formula; symmetry; system; theory; remark; result
Rb2PdF6; #225; (111) slab, 14.8 Å thick film; GGA-PBEsol; -; surface energy per unit area 0.10 J/m^2
BaLaAu4; #119; Cu-on-Au substitution (site 1 of 2), 1-in-20 replacement; r²SCAN; -; "unit-cell edge length a 4.272 angstrom; unit cell dimension c 17.57 angstrom; mean distance between the dopant and its 3 nearest neighbours 2.519 angstrom; relative change in mean atomic volume -0.839 %"
Ti2FeAl3; #194; Mn-on-Fe substitution, 16.7% Mn-doped; GGA-PBEsol; -; "unit-cell edge length a 5.038 angstrom; unit cell dimension c 7.946 angstrom; mean distance between the dopant and its 6 nearest neighbours 2.479 angstrom; relative change in mean atomic volume 0.384 %"
Rh3Pt5; I4/mmm; Ag substituting for Pt (next to 6 Pt and 6 Rh), 1 in 20; r²SCAN; -; density of states within about 0.4 eV of the Fermi energy 1.498 states/eV per atom
Ga4AlBAs4Sb2; Cm; -; optB88-vdW; doubtful: the gap is so narrow that the bands may be inverted; mh* (harmonic average over directions) 0.071 m0
Mg2ScPd; Cmcm; Ti substituting for Sc, 1 in 6; GGA-PBEsol; -; density of states within about 0.4 eV of the Fermi energy 0.707 states/eV per atom
HgZn4SeTe4; #160; (11-20) slab, 6.4 Å thick film; HSE; -; surface energy per unit area 0.23 J/m^2
U2SbN2; #139; (100) slab, 7.6 Å thick film; PET-OMat-S (machine-learned potential); -; surface energy per unit area 1.21 J/m^2
Nb14MoRh; #123; neutral Nb vacancy defect (site 1 of 5), 32-atom simulation cell; mBEEF; -; density of states within about 0.4 eV of the Fermi energy 1.094 states/eV per atom
Co2Ag3Cu; #156; -; GGA-PBEsol; -; lowest optical-branch frequency at the BZ center (negative for an imaginary mode) 42.22 cm^-1
GeAs2Te4; #166; Mn-on-Ge substitution, 1-in-4 replacement; r2SCAN+rVV10; -; "unit-cell edge length a 4.082 angstrom; unit cell dimension c 40.08 angstrom; mean distance between the dopant and its 6 nearest neighbours 2.866 angstrom; relative change in mean atomic volume -0.758 %"
CaCu3O4; #223; neutral Ca vacancy defect, 32-atom simulation cell; GGA-PBEsol; -; density of states within about 0.4 eV of the Fermi energy 0.418 states/eV per atom
BiSb3S6; #11; As-on-Sb substitution (site 1 of 3), 16.7% As-doped; HSE; -; "unit-cell edge length a 11.55 angstrom; cell parameter along the b axis 3.815 angstrom; mean distance between the dopant and its 3 nearest neighbours 2.367 angstrom; relative change in mean atomic volume -1.175 %"
LiBaGaP2; #12; (100) slab, 16.2 Å thick film; r2SCAN+D3(BJ)-ATM; -; electron affinity 2.64 eV
VCo2NiSi5; #156; As-on-Si substitution (site 1 of 5), 1-in-20 replacement; GGA-PBEsol; -; density of states within about 0.4 eV of the Fermi energy 0.293 states/eV per atom
LaZnAl; #12; (110) slab, 7.9 Å thick film; r²SCAN; -; "average nearest-neighbor distance 2.714 angstrom; extent of the slab's atomic coordinates along the surface normal 6.447 angstrom; minimum interatomic distance 2.490 angstrom"